Calculated properties

HSE06 on r2SCAN geometries predicts that an In atom (bonded to 6 O; 3.34 Å from the defect) at an O vacancy (charge 0; the missing O was bonded to 1 In and 2 Ga; nearest metals Ga at 1.4 Å, Ga at 1.5 Å, In at 2.3 Å, In at 3.3 Å and In at 3.7 Å) in non-crystalline InGaZnO4 formed by cooling at 270 kelvin per picosecond (remark: such values missed their lab check, which had only other elements; a learned potential made the glass; includes a lasting rearrangement of the glass) has a ¹¹⁵In nuclear quadrupole coupling constant (C_Q) of 222 MHz.